DFT results

At the GAM level, the (010) surface of Hg2Zn3Se4Te [Imm2] (4.2 Å film) (remark: doubtful: it includes the strain energy of another functional's geometry) shows an E_surf of 0.11 J/m^2.
At the r²SCAN level, the (112̄0) face of ordered Sc₀.₅In₀.₅N [P3m1] (3.6 Å slab) shows an E_surf of 1.48 J/m^2.
According to PET-OMat-S (machine-learned potential), the (112̄0) face of Mo₄W₃Nb₂ [P3̄m1] (6.7 Å slab) has an E_surf of 2.89 J/m^2.
According to r²SCAN, the (10-10) surface of Cd3S2Te [P63mc] (11.1 Å film) has an E_surf of 0.26 J/m^2.
According to PET-MAD-S 1.6 (machine-learned potential), the (100) face of Zn₂HgTe₃ [I4̄m2] (8.8 Å slab) has an E_surf of 0.29 J/m^2.
According to HSEsol, the (100) face of CuCa₂O₂Cl₂ [I4/mmm] (5.7 Å slab) (remark: doubtful: it includes the strain energy of another functional's geometry) has an E_surf of 1.01 J/m^2.
At the GGA-PBEsol level, the (112̄0) face of Al₂TaTi₃C₂ [P3m1] (6.1 Å slab) shows an E_surf of 2.80 J/m^2.
At the r2SCAN+SOC level, the (110) face of Zn₄Pt₅Zr [P4/mmm] (8.2 Å slab) (remark: doubtful: it includes the strain energy of another functional's geometry) shows an E_surf of 1.67 J/m^2.